First-principles data

Within HISS, a Co dopant on a Hf site in m-HfO2 (μ_tot(q = -1) = 4 μB, μ_tot(q = -2) = 3 μB) (remark: the host also self-traps holes; such values missed their lab check) is found to have a photon energy of vertical emission on hole capture at charge -2, if radiative of 1.37 eV and a vertical optical transition energy for hole ionization at q = -1 of 3.52 eV.